First-principles data

## vitreous Zr2Al2O7, reaction Zr-O + NH3 → Zr-NH2 + H-O of one molecule with one Zr-O bond, at one 2.17 Å bond picked as typical, with the attacked Zr bonded to 8 O, and the leaving O to 1 Al and 2 Zr at angles of 97° and 112° to the bond
PBE0-D3(BJ) on r2SCAN+rVV10 geometries results
remark: the same calculation in r2SCAN+rVV10 missed its lab check on reaction energies; a learned potential made the glass; other bonds change too; the search is unsure in glasses with a metal; the attacked bond doesn't fully break
ΔrE relative to the infinitely separated molecule and glass, negative if exoergic: 2.38 eV

## a-InGaO (In:Ga = 3:1), H atom (neighbours In at 1.72 Å (which has 5 O); nearest O at 2.52 and 2.56 Å) at an O vacancy holding one H (charge -1; as H on metal; the missing O was bonded to 3 In and 1 Ga; nearest metals Ga at 1.7 Å, In at 1.9 Å, In at 2.4 Å, In at 2.5 Å and In at 3.6 Å)
LAK on r2SCAN geometries results
remark: such values missed their lab check, which had only other elements; a learned potential made the glass; it may ionize in a larger cell; metals trap two of the electrons, and in HSE06 such forms are almost never as stable as charge +1
C_Q(²H): 0.067 MHz
EFG tensor asymmetry: 0.03

## a-GaZnO (Ga:Zn = 2:1), O atom (bonded to 2 Ga and 1 Zn; 2.99 Å from the defect) at interstitial H (charge -1; as H on metal; nearest metals Ga at 1.6 Å, Zn at 2.5 Å, Zn at 3.0 Å, Zn at 3.1 Å and Zn at 3.2 Å)
r²SCAN results
remark: such values missed their lab check; a learned potential made the glass; usually not the lowest form at this charge
NQCC C_Q for ¹⁷O: 5.80 MHz
EFG tensor asymmetry: 0.54

## alpha-cristobalite SiO2 (101) surface carrying 4.9 × 10¹⁴ single silanols/cm², band of the bend of CH bonded to two C and Ru (the lower in wavenumber of 2 such; one mode per cell) at the reacting site after the step O-H* + Ru(EtCp)(dmpd) → O-Ru(dmpd)* + EtCpH (dmpd = 2,4-dimethylpentadienyl), 1.6 nm² cell
rev-vdW-DF2 results
remark: such values missed their lab check in r2SCAN+rVV10; the product may have lower forms
harmonic normal-mode frequency: 903 1/cm

## hydroxylated (0001) slab of wurtzite ZnO (bridging OH: 5.6 nm⁻²), surface Zn atom (bonded to 3 O, and to Cl of the adsorbate; 1.4 Å below the adsorbate-free surface's top heavy atom; Zn-O 1.92 to 1.96 Å, Zn-adsorbate Cl 2.41 Å) beside intact adsorbed HfCl4, coverage 0.92 per nm²
PBEsol ΔSCF on r2SCAN+rVV10 geometries results
remark: its lab check passed, but had no case like this; the slab has an unscreened polarization field; the slab's own field lowers the top's lines by roughly 0.2 eV against the substrate's; its calibration, in a metal, may not carry over; a bond of the surface opens
EB(Zn 2p3/2) (adsorbate-free surface E_vac = 0, calibrated to one experimental line): 1024.46 eV

## polar orthorhombic (Pca21) ZrO2 with Ce on 12.5% of the cation sites, (001) film at +2% biaxial strain, one quasi-random Zr28Ce4O64 cell, lowest unconstrained path found for polarization reversal in 32 formula units
r2SCAN+rVV10 results
saddle-point volume per cation site: 36.02 Å³
computed E_gap (at the transition state): 2.3 eV

## alpha-Al2O3 (R-3c), N on O's site next to Y on Al's site, charge 0, spin 1/2, about C1 symmetry, nucleus: Al with 5 O at 1.86 to 2.00 Å and 1 N at 1.88 Å, 1.88 Å from the atom with the most spin
HSE06 results
²⁷Al nuclear quadrupole coupling constant (NQCC): -7.59 MHz
asymmetry parameter of the electric-field-gradient (EFG) tensor: 0.27
integrated spin magnetization in the atom's Voronoi volume: 0.000 electrons
s contribution to the site's PAW-sphere spin magnetisation: -0.003 electrons
PAW-sphere p spin population of the atom: -0.005 electrons
integrated d spin density inside the atomic PAW sphere: 0.001 electrons

## the reaction CF3C(O)CC(CF)O* → CC(O)CC(CF3)O* + F* on Al/Cu-terminated θ-CuAl2(101)
optB88-vdW//rev-vdW-DF2 results
remark: not checked against measurements
surface reaction energy ΔE, each adsorbate in its own cell: -2.17 eV

## chd adsorbed on Ru(0001) precovered with 1.3 hfac per nm², 1.59 nm² cell, chd: 1,3-cyclohexadiene, hfac: hexafluoroacetylacetonate
r2SCAN+rVV10//rev-vdW-DF2 results
remark: the same calculation in rev-vdW-DF2 missed its lab check on clean surfaces; the clean surface's cell may differ in width
change in E_ads with respect to the pristine surface (positive = less strongly bound): -0.23 eV

## WSi2 (I4/mmm), interstitial Rh
r²SCAN results
Bader charge on Rh: -2.79 e
magnetic moment on the Rh atom: 0 Bohr magnetons
V_rel: 25.2 Å³
minimum Rh-Si distance: 2.14 angstrom
minimum Rh-W distance: 2.66 angstrom

## fluorinated bixbyite In2O3(111) with 3.4 F/nm², ligand transfer F* + Al(C2H5)3 → C2H5* + AlF(C2H5)2, which hands C2H5 to a top In atom (originally bonded to 3 O and 3 F), 1.78 nm² cell
rev-vdW-DF2//r2SCAN+rVV10 results
remark: not checked against measurements; the reagent may bind far more strongly at the surface's O
adsorption energy of the reactant in the initial state, negative when bound: -1.53 eV

## A-type lanthanum oxide, Fe_La, net spin 5 μB at charge +4 and 4 μB at charge +3
DD-r2SCAN results
remark: the same atoms are lower as another defect; may be a broken-symmetry spin state
total mass-weighted distortion ΔQ (+4/+3): 2.87 amu^½ Å
maximum displacement of any atom between the q = +4 and q = +3 geometries: 0.37 angstrom